Calculations on a dilute Ge impurity in epsilon-Co in P4_132 with DFT-r2SCAN yield a solution energy of Ge on the Co site of 0.21 eV, a solution energy of Ge on the Co site at saturation of 0.42 eV and a volume change per Ge atom substituting for Co of 3.6 Å^3.